Computed values

When the (1 0 0) facet of CoO3Yb in Pnma (10.8 Å film) is calculated with r²SCAN (remark: 4f levels left out), the ionization potential is 5.43 eV. We ran PBEsol on the (11-20) facet of ordered BaSe0.5Te0.5 in R-3m (9.5 Å film) and found that its ionization potential is 4.02 eV. We ran LDA on the (001) surface of CsAuSe2S in C2/c (10.6 Å film) and found that its ionization potential is 5.05 eV. We ran rev-vdW-DF2 on the (11-20) surface of CsPdO6I in P312 (10.3 Å film) and found that its ionization potential is 5.91 eV.